Simulation summary

the Σ9 (114)[1-10] symmetric tilt grain boundary in bcc Mo, pulled along its normal at 0 K with the lateral lattice held, 36-site bicrystal 4.5 Å across at its narrowest with boundaries 14 Å apart, 520 eV cutoff; RPBE (remark: not checked against measurements; usually a few % past an instability); highest normal stress reached in ideal tensile deformation: 24.8 GPa
TaN (space group Fm-3m), in tension along [111], other stresses relaxed; PBEsol (remark: the same calculation in r2SCAN missed its lab check; in r2SCAN the structure is unstable, or nearly so, even before it's strained; another distortion may set in much earlier; earlier instabilities weren't tested); ideal tensile strength σ_ideal at the first Cauchy stress maximum: 104.7 GPa
AlN (space group P63mc), ordered alloy with C on 1 of 8 N sites, wurtzite structure, neutral Al8N7C cell of symmetry Cm, in tension along [0001], other stresses relaxed; HSE06 on r²SCAN geometries (remark: not checked against measurements; a rough estimate, from a coarse k-mesh; the functionals may not fail in the same way; the cell distorts with no load, and only one orientation of that was followed; earlier instabilities weren't tested); tensile σ_ideal (estimated at r2SCAN ε_peak): 10.6 GPa
Si (space group #227), ordered Ti-for-Si substitution (1 per 16 Si sites), neutral Si15Ti supercell, space group F-43m, uniaxial tension along [111], all other stress components relaxed; RPBE (remark: not checked against measurements; earlier instabilities weren't tested); ideal tensile strength σ_ideal at the first Cauchy stress maximum: 15.5 GPa; engineering strain at the peak of the tensile stress–strain curve: 17.5 %; ideal tensile strength change (σ_alloy − σ_host)/σ_host: -15.8 %
LiTaO3 (space group #161), LiNbO3 structure, under uniaxial tensile stress along [10-11]; HSE06 on r²SCAN geometries (remark: the same calculation in r2SCAN missed its lab check; the functionals may not fail in the same way; in r2SCAN an instability sets in before the peak); tensile σ_ideal (estimated at r2SCAN ε_peak): 14.8 GPa
GaAs (space group F-43m), in tension along [111], other stresses relaxed; PBEsol (remark: the same calculation in r2SCAN missed its lab check); ideal tensile strength σ_ideal at the first Cauchy stress maximum: 12.9 GPa
Al2O3 (space group #167), α-Al2O3 structure type, tensile axis ∥ [10-1-1], other σij = 0; HSE06 on r²SCAN geometries (remark: the same calculation in r2SCAN missed its lab check); tensile σ_ideal (estimated at r2SCAN ε_peak): 20.0 GPa
Cu (space group Fm-3m), under a constant hydrostatic tension of 2 GPa, in tension along [100], other stresses relaxed, stress and strain counted from the hydrostatic state; RPBE (remark: not checked against measurements; in r2SCAN an instability sets in before the peak); ideal tensile strength σ_ideal at the first Cauchy stress maximum: 19.6 GPa; engineering strain at the peak of the tensile stress–strain curve: 35 %
LiNbO3 (space group R3c), LiNbO3-type structure, in tension along [2-1-13], other stresses relaxed; r2SCAN (remark: this method missed its lab check); ideal tensile strength σ_ideal at the first Cauchy stress maximum: 10.1 GPa; σ_ideal/E: 0.054
interstitial P at the Σ3 (111)[1-10] symmetric tilt grain boundary in bcc W, one P atom per 0.17 nm² of boundary, pulled along its normal at 0 K with the lateral lattice held, 30-site bicrystal 4.5 Å across at its narrowest with boundaries 14 Å apart; RPBE (remark: not checked against measurements; a rearranged structure's, as its atoms slid first; usually a few % past an instability); highest normal stress reached in ideal tensile deformation: 23.3 GPa
SiC (space group #186), 4H phase, stretched in the [2-1-10] direction, transverse and shear stresses relaxed; PBEsol (remark: the same calculation in r2SCAN missed its lab check); ideal tensile strength σ_ideal at the first Cauchy stress maximum: 55.9 GPa
RuAl (space group #221), uniaxial tension along [100] superimposed on a constant hydrostatic tensile stress of 2 GPa, other stress components relaxed, stress and strain relative to the hydrostatic state; RPBE (remark: not checked against measurements); ideal tensile strength σ_ideal at the first Cauchy stress maximum: 20.6 GPa; engineering strain at the peak of the tensile stress–strain curve: 15 %
TaAl3 (space group #139), D022 structure, in tension along [001], other stresses relaxed; r2SCAN (remark: this method missed its lab check; in r2SCAN an instability sets in before the peak); ideal tensile strength σ_ideal at the first Cauchy stress maximum: 33.3 GPa; σ_ideal/E: 0.117
Ge (space group #227), uniaxial tension along [111] superimposed on a constant hydrostatic pressure of 4 GPa, other stress components relaxed, stress and strain relative to the hydrostatic state; HSE06 on r²SCAN geometries (remark: not checked against measurements); tensile σ_ideal (estimated at r2SCAN ε_peak): 19.0 GPa
NiSi (space group #62), structure type MnP, lattice parameters b < a < c, [010] tensile test under uniaxial stress conditions; r2SCAN (remark: this method missed its lab check; not well converged with the k-mesh, so an early peak may not be real); ideal tensile strength σ_ideal at the first Cauchy stress maximum: 15.8 GPa; σ_ideal/E: 0.166
C (space group #227), tensile loading in the [111] direction, uniaxial stress state; HSE06 on r²SCAN geometries (remark: the same calculation in r2SCAN missed its lab check); tensile σ_ideal (estimated at r2SCAN ε_peak): 97.3 GPa